Relaxed structures from a DFT study of the gas-phase abstraction Pt(acac)2 + Cl → Pt(CH3C(O)CHC(CH2)O)(acac) + HCl; acac: acetylacetonate

They can include metastable forms and fragments. Learned potentials proposed many of the starting structures.

The reactants' complex (10 C, 1 Cl, 14 H, 4 O and 1 Pt atoms, doublet), relaxed in ωB97X-D3(BJ):
30
pbc="F F F"
Pt 0.231 0.192 -0.109
C 1.689 0.222 3.874
H 2.392 -0.422 4.416
H 2.035 1.266 3.907
H 0.705 0.184 4.366
C 1.516 -0.2 2.439
O 0.819 0.614 1.744
C 2.102 -1.391 1.985
H 2.66 -1.976 2.715
C 2.079 -1.875 0.668
C 2.818 -3.14 0.32
H 3.451 -2.961 -0.562
H 3.431 -3.507 1.152
H 2.078 -3.907 0.044
O 1.477 -1.342 -0.324
C -2.769 3.181 -0.343
H -3.333 2.86 0.547
H -3.472 3.472 -1.133
H -2.154 4.045 -0.051
C -1.872 2.048 -0.766
O -0.945 1.787 0.073
C -2.097 1.396 -1.987
H -2.94 1.742 -2.583
C -1.308 0.374 -2.536
C -1.638 -0.181 -3.897
H -1.953 -1.229 -3.775
H -0.732 -0.179 -4.521
H -2.436 0.384 -4.395
O -0.287 -0.17 -1.995
Cl -1.544 -1.286 0.727
